1. O2Sc5 in C2/m, monoclinic: r²SCAN (remark: the crystal is unstable) energy released upon reaction with solid Ni 1.37 eV per Ni atom
2. Ba3GaO5 in I4/mcm, tetragonal: r²SCAN (remark: the crystal is unstable) energy released upon reaction with solid Ni 3.93 eV per Ni atom
3. Ir2HfSi in Pnma: r²SCAN (remark: the crystal is unstable) energy released upon reaction with solid Ni 0.56 eV per Ni atom